Task: estimate the r2SCAN result for the (150) facet of orthorhombic tantalum tungsten boride TaWB in Cmcm.
Answer: work function Φ 4.79 eV

Task: estimate the r2SCAN result for tetragonal BeCdGe2As4 in I-4.
Answer: r2SCAN Boltzmann-transport lattice thermal conductivity κ_l along the best-conducting direction at 300 K 15.33 W/(m K)